A H_i center in monoclinic HfO2 (P21/c) (defect charge of -1) was studied in DFT-PBEsol, where its distance from H to Hf (the nearest Hf) equals 1.99 Å, its stretching force constant between H and Hf (the nearest Hf) equals 2.9 eV/Å², its distance from H to Hf (the 2nd nearest Hf) equals 2.03 Å, its stretching force constant between H and Hf (the 2nd nearest Hf) equals 2.0 eV/Å², its distance from H to O (the nearest O) equals 2.11 Å and its stretching force constant between H and O (the nearest O) equals 2.5 eV/Å².